Simulation summary

[SG4] Mo3B2 in P4/mbm, no. 127, Mg incorporated on the Mo sublattice (12-fold site), 1 in 18: DOS within ~0.4 eV of EF = 0.485 states/eV per atom
[DFT-r2SCAN] CoFrBr3 in P63/mmc, no. 194, neutral Co vacancy, 30-atom cell: average displacement of first-nearest-neighbor atoms away from the defect site = 0.166 Å, maximum host-atom displacement = 0.290 Å
[DFT-r2SCAN] (110)-oriented VZr4CN4 surface in I4mm, no. 107, 6.8 Å film: surface energy = 1.52 J m-2
[MACE-MPA-0 (machine-learned potential)] 2H-niobium diselenide, W incorporated on the Nb sublattice, 1 in 8 (remark: doubtful: it includes the strain energy of another functional's geometry): ΔE_sub = 0.83 eV